DFT results

[r2SCAN] amorphous InGaZnO4, O atom (bonded to 1 In and 2 Ga; 2.43 Å from the defect) at interstitial H (charge -1; as H on metal; nearest metals Zn at 1.8 Å, Ga at 1.8 Å, In at 2.1 Å, In at 2.7 Å and Zn at 3.1 Å) (remark: such values missed their lab check; a learned potential made the glass; usually not the lowest form at this charge): quadrupole coupling C_Q of ¹⁷O = 4.91 MHz, field-gradient asymmetry η = 0.14
[HSE06 on r2SCAN geometries] amorphous In-Ga-Zn oxide (In:Ga:Zn = 2:2:1), O atom (bonded to 2 In and 1 Zn; 3.74 Å from the defect) at interstitial H (charge +1; as a hydroxyl; nearest metals Ga at 2.5 Å, Zn at 2.6 Å, In at 2.8 Å, In at 2.8 Å and In at 3.0 Å) (remark: such values missed their lab check; a learned potential made the glass): quadrupole coupling C_Q of ¹⁷O = 6.02 MHz
[LAK on r2SCAN geometries] amorphous InGaZnO_x (In/Ga/Zn molar ratio 2/1/2), O atom (bonded to 1 In, 1 Ga and 2 Zn; 2.51 Å from the defect) at an O vacancy (charge 0; the missing O was bonded to 2 In and 2 Zn; nearest metals Zn at 1.6 Å, Zn at 1.7 Å, In at 1.9 Å, In at 2.6 Å and Ga at 3.4 Å) (remark: such values missed their lab check; a learned potential made the glass): quadrupole coupling C_Q of ¹⁷O = -2.32 MHz
[r2SCAN] amorphous In2O3, O atom (neighbours In at 2.04 Å (which has 5 O), In at 2.09 Å (6 O), In at 2.20 Å (6 O); 2.33 Å from the defect) at interstitial H (charge -1; as H on metal; nearest metals In at 1.8 Å, In at 2.3 Å, In at 2.5 Å, In at 2.5 Å and In at 3.2 Å) (remark: such values missed their lab check; a learned potential made the glass; usually not the lowest form at this charge): quadrupole coupling C_Q of ¹⁷O = 4.51 MHz, field-gradient asymmetry η = 0.28
[HSE06 on r2SCAN geometries] amorphous InGaZnO_x (In/Ga/Zn molar ratio 4/2/3), O atom (bonded to 2 In and 2 Zn; 3.07 Å from the defect) at interstitial H (charge -1; as H on metal; nearest metals In at 1.8 Å, In at 2.2 Å, Zn at 2.4 Å, In at 2.5 Å and In at 3.1 Å) (remark: such values missed their lab check; a learned potential made the glass; usually not the lowest form at this charge): quadrupole coupling C_Q of ¹⁷O = 3.17 MHz
[HSE06 on r2SCAN geometries] amorphous In-Ga oxide (In:Ga = 2:1), O atom (bonded to 2 In and 1 Ga at 1.95 to 2.25 Å), defect-free, quenched sample 2 (remark: such values missed their lab check; a learned potential made the glass): quadrupole coupling C_Q of ¹⁷O = -5.88 MHz
[LAK on r2SCAN geometries] amorphous In-Ga oxide (In:Ga = 1:1), O atom (bonded to 3 In; to 3 In and 1 Ga without the defect; 2.26 Å from the defect) at an O vacancy holding one H (charge -1; as H on metal; the missing O was bonded to 3 In and 1 Ga; nearest metals Ga at 1.7 Å, In at 1.8 Å, In at 2.5 Å, Ga at 3.6 Å and Ga at 3.7 Å) (remark: such values missed their lab check; a learned potential made the glass; metals trap two of the electrons, and in HSE06 such forms are almost never as stable as charge +1): quadrupole coupling C_Q of ¹⁷O = 3.57 MHz
[HSE06 on r2SCAN geometries] amorphous InGaZnO_x (In/Ga/Zn molar ratio 1/3/6), O atom (bonded to 2 Ga and 1 Zn; 3.50 Å from the defect) at interstitial H (charge +1; as a hydroxyl; nearest metals Zn at 2.5 Å, Zn at 2.5 Å, In at 2.7 Å, Ga at 2.9 Å and Zn at 3.0 Å) (remark: such values missed their lab check; a learned potential made the glass; the structure isn't a minimum in HSE06): quadrupole coupling C_Q of ¹⁷O = 5.72 MHz
[LAK on r2SCAN geometries] amorphous InGaZnO_x (In/Ga/Zn molar ratio 5/1/3), O atom (bonded to 2 In and 2 Zn; 3.80 Å from the defect) at interstitial H (charge -1; as H on metal; nearest metals In at 1.8 Å, In at 2.3 Å, In at 2.4 Å, Zn at 2.7 Å and In at 3.4 Å) (remark: such values missed their lab check; a learned potential made the glass; usually not the lowest form at this charge; includes a lasting rearrangement of the glass): quadrupole coupling C_Q of ¹⁷O = 2.27 MHz
[HSE06 on r2SCAN geometries] amorphous Ga-Zn oxide (Ga:Zn = 1:1), O atom (bonded to 3 Ga; 3.85 Å from the defect) at interstitial H (charge -1; as H on metal; nearest metals Ga at 1.6 Å, Ga at 2.2 Å, Ga at 3.0 Å, Zn at 3.1 Å and Zn at 3.3 Å) (remark: such values missed their lab check; a learned potential made the glass; usually not the lowest form at this charge): quadrupole coupling C_Q of ¹⁷O = 6.03 MHz
[HSE06 on r2SCAN geometries] amorphous InGaZnO_x (In/Ga/Zn molar ratio 2/1/1), O atom (bonded to 2 In and 1 Ga at 1.84 to 2.15 Å), defect-free, melt-quenched sample 6 (remark: such values missed their lab check; a learned potential made the glass): quadrupole coupling C_Q of ¹⁷O = 4.29 MHz
[r2SCAN with semicore states] amorphous InGaZnO_x (In/Ga/Zn molar ratio 1/1/4), O atom (bonded to 1 Ga and 2 Zn at 1.79 to 1.95 Å), defect-free, melt-quenched sample 4 (remark: such values missed their lab check; a learned potential made the glass; the sign means little, as η is near 1): quadrupole coupling C_Q of ¹⁷O = 3.78 MHz
[LAK on r2SCAN geometries] amorphous InGaZnO_x (In/Ga/Zn molar ratio 3/1/2), O atom (bonded to 3 In and 1 Zn; 2.66 Å from the defect) at an O vacancy (charge +2; the missing O was bonded to 3 In and 1 Ga; nearest metals Ga at 2.2 Å, In at 2.3 Å, In at 2.4 Å, In at 2.5 Å and Zn at 3.2 Å) (remark: such values missed their lab check; a learned potential made the glass): quadrupole coupling C_Q of ¹⁷O = -1.81 MHz
[HSE06 on r2SCAN geometries] amorphous In-Ga-Zn oxide (In:Ga:Zn = 5:1:6), O atom (bonded to 3 In and 1 Zn; 2.85 Å from the defect) at interstitial H (charge -1; as H on metal; nearest metals Zn at 1.9 Å, In at 2.0 Å, In at 2.2 Å, Zn at 3.2 Å and Ga at 3.3 Å) (remark: such values missed their lab check; a learned potential made the glass; usually not the lowest form at this charge): quadrupole coupling C_Q of ¹⁷O = 2.68 MHz
[HSE06 on r2SCAN geometries] amorphous In-Zn oxide (In:Zn = 1:2), O atom (bonded to 1 In and 3 Zn; 3.05 Å from the defect) at an O vacancy holding one H (charge +1; as H on metal; the missing O was bonded to 1 In and 3 Zn; nearest metals Zn at 1.6 Å, Zn at 2.3 Å, In at 2.3 Å, Zn at 2.9 Å and Zn at 3.6 Å) (remark: such values missed their lab check; a learned potential made the glass; includes a lasting rearrangement of the glass): quadrupole coupling C_Q of ¹⁷O = -2.31 MHz
[LAK on r2SCAN geometries] non-crystalline Ga-Zn oxide of metal composition Ga:Zn = 5:1, O atom (bonded to 3 Ga; 2.66 Å from the defect) at an O vacancy holding two H (charge 0; as two H on metals; the missing O was bonded to 2 Ga and 2 Zn; nearest metals Zn at 1.8 Å, Ga at 2.0 Å, Ga at 2.1 Å, Zn at 2.3 Å and Ga at 3.3 Å) (remark: such values missed their lab check; a learned potential made the glass): quadrupole coupling C_Q of ¹⁷O = 5.15 MHz
[r2SCAN] non-crystalline In-Ga oxide of metal composition In:Ga = 3:1, O atom (bonded to 4 In; to 3 In without the defect; 2.84 Å from the defect) at interstitial H (charge -1; as H on metal; nearest metals In at 1.8 Å, In at 2.0 Å, Ga at 2.4 Å, In at 2.9 Å and In at 3.5 Å) (remark: such values missed their lab check; a learned potential made the glass; usually not the lowest form at this charge; includes a lasting rearrangement of the glass; the sign means little, as η is near 1): quadrupole coupling C_Q of ¹⁷O = -1.45 MHz, field-gradient asymmetry η = 0.92
[r2SCAN] non-crystalline In-Zn oxide of metal composition In:Zn = 1:1, O atom (bonded to 2 In and 2 Zn; 2.78 Å from the defect) at interstitial H (charge +1; as a hydroxyl; nearest metals Zn at 2.3 Å, Zn at 2.5 Å, In at 2.7 Å, Zn at 2.7 Å and In at 2.9 Å) (remark: such values missed their lab check; a learned potential made the glass; includes a lasting rearrangement of the glass): quadrupole coupling C_Q of ¹⁷O = -1.57 MHz, field-gradient asymmetry η = 0.76
[LAK on r2SCAN geometries] amorphous InGaZnO_x (In/Ga/Zn molar ratio 3/2/1), O atom (bonded to 3 In at 2.06 to 2.11 Å), defect-free, melt-quenched sample 2 (remark: such values missed their lab check; a learned potential made the glass): quadrupole coupling C_Q of ¹⁷O = 4.51 MHz
[r2SCAN] amorphous InGaZnO_x (In/Ga/Zn molar ratio 3/1/1), O atom (bonded to 2 In and 2 Zn; 2.69 Å from the defect) at an O vacancy holding one H (charge +1; as H on metal; the missing O was bonded to 2 In and 1 Zn; nearest metals In at 1.8 Å, Zn at 1.9 Å, In at 2.1 Å, In at 3.3 Å and Zn at 3.4 Å) (remark: such values missed their lab check; a learned potential made the glass; includes a lasting rearrangement of the glass): quadrupole coupling C_Q of ¹⁷O = -2.30 MHz, field-gradient asymmetry η = 0.86
[r2SCAN] amorphous In-Ga-Zn oxide (In:Ga:Zn = 1:3:2), O atom (bonded to 2 Ga and 1 Zn; 3.84 Å from the defect) at interstitial H (charge -1; as H on metal; nearest metals In at 1.8 Å, Zn at 2.0 Å, In at 2.8 Å, Ga at 2.9 Å and Zn at 3.2 Å) (remark: such values missed their lab check; a learned potential made the glass; usually not the lowest form at this charge): quadrupole coupling C_Q of ¹⁷O = -2.71 MHz, field-gradient asymmetry η = 0.51
[HSE06 on r2SCAN geometries] non-crystalline Ga-Zn oxide of metal composition Ga:Zn = 1:5, O atom (bonded to 2 Ga and 2 Zn; 2.63 Å from the defect) at interstitial H (charge -1; as H on metal; nearest metals Ga at 1.6 Å, Zn at 2.0 Å, Zn at 2.8 Å, Zn at 2.9 Å and Zn at 3.1 Å) (remark: such values missed their lab check; a learned potential made the glass; usually not the lowest form at this charge; includes a lasting rearrangement of the glass): quadrupole coupling C_Q of ¹⁷O = -2.89 MHz
[r2SCAN] amorphous InGaZnO_x (In/Ga/Zn molar ratio 1/1/2), O atom (bonded to 2 In, 1 Ga and 1 Zn at 2.01 to 2.37 Å), defect-free, melt-quenched sample 3 (remark: such values missed their lab check; a learned potential made the glass): quadrupole coupling C_Q of ¹⁷O = 3.90 MHz, field-gradient asymmetry η = 0.72
[LAK on r2SCAN geometries] amorphous Ga2O3, O atom (bonded to 3 Ga at 1.89 to 1.95 Å), defect-free, quenched sample 2 (remark: such values missed their lab check; a learned potential made the glass): quadrupole coupling C_Q of ¹⁷O = 5.32 MHz